Computed values

Ge2S3H2 (R-3), +1.5% (0001) biaxial strain, out-of-plane dimension fixed
functional: r²SCAN+D3(BJ)
remark: doubtful: two programs disagree under rev-vdW-DF2
hole mass (harmonic mean over directions): 5.101 m_e

FrRb2NbTe4 (I-42m)
functional: r2SCAN meta-GGA
hole mass (harmonic mean over directions): 0.914 m_e

KBa2BiO5 (Immm), -1.5% (010) biaxial strain, out-of-plane dimension fixed
functional: r2SCAN meta-GGA
remark: doubtful
hole mass (harmonic mean over directions): 1.796 m_e

C6H6O7 (P2_12_12_1), under 0.5 GPa pressure
functional: HSE06+D3(BJ)
remark: doubtful
hole mass (harmonic mean over directions): 7.009 m_e

SnSi5C6 (R3), uniaxially strained by -3% along [0001]
functional: DFT (PBEsol)
hole mass (harmonic mean over directions): 0.729 m_e
energy relative to the unstrained cell: 15.43 meV/atom
uniaxial stress, positive in tension: -14.78 GPa

Ga2Al5P4As3 (R3m), +1.5% biaxial strain in the (10-10) plane, other dimensions held
functional: DFT (PBEsol)
hole mass (harmonic mean over directions): 0.221 m_e
energy relative to the unstrained cell: 5.478 meV/atom
mean in-plane stress, positive in tension: 2.720 GPa

Ca3In2O5Se (P4/mmm)
functional: DFT-LDA
remark: doubtful
hole mass (harmonic mean over directions): 0.896 m_e

NaNbWO6 (P-42_1m), (001) in-plane biaxial strain of -0.5%
functional: r2SCAN meta-GGA
hole mass (harmonic mean over directions): 3.176 m_e
energy relative to the unstrained cell: 0.659 meV/atom
mean in-plane stress, positive in tension: -1.458 GPa